First-principles data

Q: What does DFT-r2SCAN give for monoclinic GaAl2CrS6 (C2/c)?
A: The mean atomic volume is 19 Å^3/atom.

Q: What does DFT-r2SCAN give for cubic TiTaNbW (F-43m)?
A: The mean atomic volume is 17 Å^3/atom.

Task: estimate the r2SCAN+rVV10 result for monoclinic C13H15NO4S (P21).
Answer: mean atomic volume 9 Å^3/atom

Task: estimate the DFT-r2SCAN result for rhombohedral Mg2PSe (R3m).
Answer: mean atomic volume 20 Å^3/atom

Task: estimate the r2SCAN+rVV10 result for tetragonal Ra2H2Po (I4/mmm).
Answer: mean atomic volume 30 Å^3/atom

Task: estimate the DFT-r2SCAN result for rhombohedral ScTaNi2Sn2 (R3m).
Answer: mean atomic volume 18 Å^3/atom

Q: What does DFT-r2SCAN give for rhombohedral Sc4Pt2CuZn (R-3m)?
A: The mean atomic volume is 18 Å^3/atom.

Task: estimate the r2SCAN+rVV10 result for hexagonal La3CSb (P63/mmc).
Answer: mean atomic volume 27 Å^3/atom